At the r²SCAN level, hexagonal YPdP (space group P6$_{3}$/mmc, No. 194) (under biaxial strain of +3% in the (0001) plane, other dimensions fixed) shows an E$_{strain}$ of 32.13 meV/atom and a half-trace of the in-plane stress tensor (compression negative) of 8.687 GPa.
According to PET-OMat-S (machine-learned potential), triclinic Ta$_{3}$CrMo$_{2}$Co$_{3}$Pt$_{3}$ (space group P$\bar{1}$, No. 2) has a polycrystalline transverse sound velocity of 2.669 km s⁻¹ and a θ$_{D}$ from elastic constants of 363.8 K.
At the PET-OMat-S (machine-learned potential) level, Y2NS (space group P63/mmc) shows an elastic stiffness coefficient c$_{44}$ of 82.38 GPa, a Voigt-Reuss-Hill Poisson ratio ν$_{VRH}$ of 0.232, a speed of sound (longitudinal, polycrystalline) of 6.410 km s⁻¹, a polycrystalline transverse sound velocity of 3.786 km s⁻¹ and a θ$_{D}$ from elastic constants of 477.2 K.
According to SevenNet-0 (machine-learned potential), PdAuAgIn (space group I-4m2) (-3.6% biaxial strain in the (100) plane) (remark: without LO-TO splitting) has a top zone-centre optical mode of 148 cm^-1.